DFT results

Compound, Case, Theory, Remark, Enthalpy relative to the separated reactants at 298 K [kJ mol⁻¹]
the product complex of the gas-phase protolysis SiH3N(CH3)2 + H2O2 → SiH3OOH + HN(CH3)2, singlet, ωB97M-V//ωB97X-D3(BJ), not checked against measurements, -72.5
the product complex of the gas-phase protolysis Pt(CH3)3Cp + HCl → Pt(CH3)3Cl + CpH, singlet, r2SCAN-D4//ωB97X-D3(BJ), not checked against measurements, -38.6